{"formula": "Co2ZnSn4", "sg": "R-3m", "xc": "r2SCAN", "Co–Zn nearest-neighbor distance [Å]": 2.50, "Co–Sn nearest-neighbor distance [Å]": 2.62}
{"formula": "Ti2MoGe2", "sg": "P4/mbm", "xc": "r2SCAN", "mean Bader charge on titanium atoms [e]": 1.31, "mean Bader charge on molybdenum atoms [e]": -0.17, "mean Bader charge on germanium atoms [e]": -1.23}
{"formula": "Pt9Zn2Sn", "sg": "P4/mmm", "xc": "r2SCAN", "mean Bader charge on platinum atoms [e]": -0.32, "mean Bader charge on zinc atoms [e]": 0.81, "mean Bader charge on tin atoms [e]": 1.24}
{"formula": "Ba4Ga6O12S", "sg": "I-43m", "xc": "r2SCAN", "bulk modulus B_0 [GPa]": 78}
{"formula": "Sr2SnSe2S2", "sg": "P2_1/m", "xc": "r2SCAN+rVV10", "theoretical minimum vertical gap between the valence and conduction bands [eV]": 1.87, "theoretical band gap including spin-orbit coupling [eV]": 1.85}
{"formula": "Ca2Zn7In", "sg": "P-4m2", "xc": "r2SCAN", "d_NN(Zn–Zn) [Å]": 2.45, "Zn–In nearest-neighbor distance [Å]": 2.67, "Ca–Zn nearest-neighbor distance [Å]": 3.23}
{"formula": "Ba8PtGa2", "sg": "C2/m", "xc": "r2SCAN", "mean Bader charge on barium atoms [e]": 0.79, "mean Bader charge on platinum atoms [e]": -2.24, "mean Bader charge on gallium atoms [e]": -2.05}
{"formula": "MgPd2Si", "sg": "Cmcm", "xc": "r2SCAN", "abs. cross section per particle volume (small sphere in water, 400–700 nm) [μm²/μm³]": 21, "abs. cross section per particle volume (small sphere in water, 700–1350 nm) [μm²/μm³]": 5.6}
{"formula": "WCoRh2", "sg": "Amm2", "xc": "r2SCAN", "V_zz(Co) [×10²¹ V/m²]": 2.36, "quadrupole asymmetry parameter for cobalt": 0.90, "absolute value of eQV_zz/h at the cobalt nucleus [MHz]": 24.0, "position of the highest-frequency peak in the cobalt NQR spectrum [MHz]": 4.69}
{"formula": "TiCr3Al2C2", "sg": "P3m1", "xc": "r2SCAN", "elastic constant C11 [GPa]": 322, "elastic constant C12 [GPa]": 60.0, "elastic constant C13 [GPa]": 74.4, "elastic constant C33 [GPa]": 322, "elastic constant C44 [GPa]": 132, "elastic constant C14 [GPa]": -4.5}
{"formula": "Li2Pr2Ge3", "sg": "Cmcm", "xc": "r2SCAN", "avg. Bader vol. (Li) [Å^3]": 3.5, "avg. Bader vol. (Pr) [Å^3]": 22.8, "avg. Bader vol. (Ge) [Å^3]": 31.4}
{"formula": "LaPdPO", "sg": "P4/nmm", "xc": "r2SCAN", "reflectance (λ = 450 nm) [%]": 30, "reflectance (λ = 550 nm) [%]": 34, "reflectance (λ = 633 nm) [%]": 22, "reflectance (λ = 650 nm) [%]": 19}